Calculated properties

According to r2SCAN meta-GGA, Ca2NiSn3 (space group Cm) has an electrons per atom (filled shells, Ni 3d) of 9.0, a band centre from the Fermi level (filled shells, Ni 3d) of -1.81 eV, an electrons per atom (filled shells, Sn 5s) of 1.6, a band centre from the Fermi level (filled shells, Sn 5s) of -7.57 eV, an electrons per atom (filled shells, Sn 5p) of 3.2 and a band centre from the Fermi level (filled shells, Sn 5p) of -2.79 eV.

According to r2SCAN meta-GGA, Li2OsO4 (space group P-1) has an electrons per atom (filled shells, Os 5d) of 5.1, a band centre from the valence band top (filled shells, Os 5d) of -5.43 eV, an electrons per atom (filled shells, O 2p) of 4.9 and a band centre from the valence band top (filled shells, O 2p) of -4.17 eV.